- hydroxylated monoclinic HfO2(-111), with 2.3 terminal OH, 2.3 bridging OH and 2.3 H2O per nm², reaction O-H* + SiCl4 → O-SiCl3* + HCl (first ligand exchange), 1.31 nm² cell: RPBE//r2SCAN+rVV10 (remark: not checked against measurements) overall reaction energy at the most favourable site found (isolated reactants → isolated products) 0.04 eV
- bond scission of adsorbed Al(CH3)2Cl2 that gives Al(CH3)Cl2* and CH3* on the Al-terminated (10-11) surface of Ni2Al3: r2SCAN+rVV10//rev-vdW-DF2 (remark: this method puts whole depositions too far uphill) energy change of the surface reaction, each species adsorbed on its own -0.74 eV
- the reaction Hf(N(CH3)2)4(NH2)* → Hf(N(CH3)2)3(NH2)* + N(CH3)2* on Hf/N-terminated HfN(100): optB88-vdW//rev-vdW-DF2 (remark: this method puts whole depositions too far uphill) energy change of the surface reaction, each species adsorbed on its own -0.41 eV
- amorphous SiO2 with a surface OH density of 4.1 nm⁻², reaction O-H* + O-GaCl2* → (O)2GaCl* + HCl (later ligand exchange; following O-H* + GaCl3 → O-GaCl2* + HCl; the grafted Ga is bonded to one O and one OH of the surface), periodic cell with a 1.45 nm² cross section: HSE06-D3(BJ)//r2SCAN+rVV10 (remark: not checked against measurements; one patch of a glass that a learned potential made) energy of reaction to the separated products at the best site found 1.86 eV
- CH2C(CH)NH* → CH2C(CH)N* + H* step on a θ-CuAl2(101) slab with mixed Al/Cu termination: RPBE//rev-vdW-DF2 (remark: not checked against measurements; a pose that displaces a surface atom is lower) energy change of the surface reaction, each species adsorbed on its own -0.13 eV
- clean titanium (0001) surface, reaction ZnEt2 → ZnEt* + Et* (dissociative adsorption), 1.19 nm² slab cell: rev-vdW-DF2//r2SCAN+rVV10 (remark: not checked against measurements; its electronic state is in doubt; r2SCAN+rVV10's magnetism here may be an artefact) overall reaction energy, from the separated reactants to the product -3.01 eV, reaction energy at the most stable site found, from separated reactants to product -3.06 eV
- the reaction Rh(cyclo[CCHCHCHCH])* → Rh* + cyclo[CCHCHCHCH]* on Rh(100): r2SCAN+rVV10//rev-vdW-DF2 (remark: this method puts whole depositions too far uphill; an adsorbate's ring lies on the surface, and has nearly left its metal) energy change of the surface reaction, each species adsorbed on its own 0.58 eV
- bare silicon (001) wafer surface, 2×1 reconstructed, reaction Bi (adatom) + Si (top layer) → Bi (top layer) + Si (adatom) (an adatom's exchange into the top layer), 2.36 nm² slab cell: RPBE//r2SCAN+rVV10 (remark: not checked against measurements) reaction energy, E(products) − E(reactants) 0.08 eV
- bare germanium (001) wafer surface, 2×1 reconstructed, reaction AsH3(g) → AsH2* + H* (dissociative adsorption; AsH2 goes to the Ge atom and H to the P atom) at the two atoms of one dimer (bare Ge and bare P), 2.56 nm² slab cell: rev-vdW-DF2//r2SCAN+rVV10 (remark: not checked against measurements) overall reaction energy, from the separated reactants to the product -1.29 eV
- ring opening of adsorbed cyclo[CCHCHCHCH] to adsorbed CHCHCHCCH on the mixed Co/Si-terminated CoSi2(110) surface: rev-vdW-DF2 (remark: not checked against measurements) energy change of the surface reaction, each species adsorbed on its own -0.42 eV
- the reaction Si2H6* → 2 SiH3* on Co/Si-terminated CoSi(100) precovered with 1.3 iPr-amd per nm², 1.56 nm² cell, iPr-amd: N,N'-diisopropylacetamidinate: RPBE//rev-vdW-DF2 (remark: not checked against measurements; it may split as it lands) energy change of the surface reaction, each species adsorbed on its own -0.73 eV
- reaction CN* → C* + N* on Al/Co-terminated CoAl(110) precovered with 4.4 N per nm², simulation cell of 0.91 nm² in the surface plane: r2SCAN+rVV10//rev-vdW-DF2 (remark: not checked against measurements; the program warned about an electronic state; the layer rearranges into a higher form than its reference, and a lower one may exist; the slab's lower magnetic state isn't used) energy change of the surface reaction, each species adsorbed on its own 1.06 eV
- on Ni(111), the step Ni(CH3N(CH2)CH2CH(CH3)O)(a) → Ni(a) + CH3N(CH2)CH2CH(CH3)O(a): optB88-vdW//rev-vdW-DF2 (remark: this method puts whole depositions too far uphill) energy change of the surface reaction, each species adsorbed on its own 0.33 eV
- bare monoclinic WO3(001), reaction N2H4 → NHNH2* + H* (dissociative adsorption), 1.08 nm² cell: HSE06-D3(BJ)//r2SCAN+rVV10 (remark: not checked against measurements; a structure isn't fully relaxed; charge probably enters the slab's conduction band, so it's sensitive to the k-mesh and method; its electronic state is in doubt) reaction energy at the most stable site found, from separated reactants to product -0.70 eV
- a-GeSe, reaction Ge-Se + NH3 → Ge-NH2 + H-Se of one molecule with one Ge-Se bond, attack on the Ge of an GeSe2 unit at one 2.5 Å bond chosen for a low saddle point, leaving Se shared by 2 Ge with a bridging angle of 93°: rev-vdW-DF2 on r2SCAN+rVV10 geometries (remark: the same calculation in r2SCAN+rVV10 missed its lab check on reaction energies; a learned potential made the glass; the attacked bond doesn't fully break) ΔrE relative to the infinitely separated molecule and glass, negative if exoergic 1.27 eV
- reaction Zr(CH3)2Cp2* + H* → Zr(CH3)Cp2* + CH4* on Al-terminated D023-ZrAl3(110): RPBE//rev-vdW-DF2 (remark: this method puts whole depositions too far uphill) energy change of the surface reaction, each species adsorbed on its own -0.79 eV
- a-TeO2, reaction Te-O + NH3 → Te-NH2 + H-O of one molecule with one Te-O bond, attack on Te bonded to 4 O, cleaving one typical 1.99 Å bond to O that bridges 2 Te at 126°: rev-vdW-DF2 on r2SCAN+rVV10 geometries (remark: the same calculation in r2SCAN+rVV10 missed its lab check on reaction energies; a learned potential made the glass; other bonds change too) ΔrE relative to the infinitely separated molecule and glass, negative if exoergic 0.90 eV
- hydrogenated amorphous silicon, with 10% H (modelled as H12Si108), reaction Si-Si + HCl → Si-Cl + H-Si of one molecule with one Si-Si bond, at one 2.37 Å bond picked as typical, with the attacked Si bonded to 4 Si, and the leaving Si to 4 Si at angles of 90°, 96° and 116° to the bond: PBE0-D3(BJ) on r2SCAN+rVV10 geometries (remark: the same calculation in r2SCAN+rVV10 missed its lab check on reaction energies; a learned potential made the glass; some cells of the glass have a lower form; the molecule splits at another bond first) ΔrE relative to the infinitely separated molecule and glass, negative if exoergic 0.78 eV
- the reaction Si2H6* → 2 SiH3* on Ni/Si-terminated NiSi(111) precovered with 2.6 PF3 per nm², 1.16 nm² cell: optB88-vdW//rev-vdW-DF2 (remark: not checked against measurements) energy change of the surface reaction, each species adsorbed on its own -1.49 eV
- bridged organosilica glass (SiCOH) with 25% CH2 and 75% O bridges (simulated as Si32C16O48H32), reaction Si-C + CH3OH → Si-OCH3 + H-C of one molecule with one Si-C bond, one bond selected for low ETS, r = 1.86 Å, θ(Si–C–X) = 110°/110°/112°, nearest neighbors of attacked Si: 3 O and 1 C, of leaving C: 2 H and 2 Si: r2SCAN on r2SCAN+rVV10 geometries (remark: the same calculation in r2SCAN+rVV10 missed its lab check on reaction energies; the glass is a bond-switching model) ΔrE relative to the infinitely separated molecule and glass, negative if exoergic -0.58 eV
- Si(111) surface with each topmost Si atom bonded to one F atom, etch step Cl2(g) → Cl (on a further Si) + Cl (on a further Si), with the surface's Si-Si and Si-Si parted, and Si-F formed (the first reaction of Cl2 near the Si-Si back bond of (*Si)SiF3; once the site has reacted with 2 F2), periodic slab with a lateral area of 1.15 nm²: HSE06-D3(BJ)//r2SCAN+rVV10 (remark: not checked against measurements; a ligand bridges two atoms, which the equation doesn't show; an adsorbed atom starts beneath the surface) energy of the product state with respect to the non-interacting reactants -0.33 eV
- the reaction CH3CH2OH* → CH2CH2OH* + H* on Ir(111) precovered with 2.9 PF3 per nm², 1.03 nm² cell: RPBE//rev-vdW-DF2 (remark: not checked against measurements) energy change of the surface reaction, each species adsorbed on its own 0.35 eV
- Al(acac)(CH3)(ads) → Al(CH3)(ads) + acac(ads) on Ru(10-11), acac: acetylacetonate: r2SCAN+rVV10//rev-vdW-DF2 (remark: this method puts whole depositions too far uphill) energy change of the surface reaction, each species adsorbed on its own 0.22 eV
- a-Hf2Si2O5N2, reaction Hf-O + H2 → Hf-H + H-O of one molecule with one Hf-O bond, at one 2.11 Å bond picked for a low product, with the attacked Hf bonded to 4 O and 2 N, and the leaving O to 3 Hf at angles of 91° and 122° to the bond: PBE0-D3(BJ) on r2SCAN+rVV10 geometries (remark: the same calculation in r2SCAN+rVV10 missed its lab check on reaction energies; a learned potential made the glass; other bonds change too; the search is unsure in glasses with a metal) ΔrE relative to the infinitely separated molecule and glass, negative if exoergic -0.37 eV